formula  symmetry  case  method  result
CuBeGaSe3  Cm  conduction electrons  r2SCAN with spin–orbit coupling  absolute Seebeck coefficient S(T = 300 K) at doping level N = 1e+18 cm⁻³ -280 μV/K; absolute Seebeck coefficient S(T = 300 K) at doping level N = 1e+19 cm⁻³ -135 μV/K; absolute Seebeck coefficient S(T = 300 K) at doping level N = 1e+20 cm⁻³ -75 μV/K
ordered Mg0.5Cd0.5O  Cm  holes in the valence band  HSE06 with spin–orbit coupling  absolute Seebeck coefficient S(T = 300 K) at doping level N = 1e+18 cm⁻³ 686 μV/K; absolute Seebeck coefficient S(T = 300 K) at doping level N = 1e+19 cm⁻³ 488 μV/K; absolute Seebeck coefficient S(T = 300 K) at doping level N = 1e+20 cm⁻³ 291 μV/K; absolute Seebeck coefficient S(T = 300 K) at doping level N = 1e+21 cm⁻³ 105 μV/K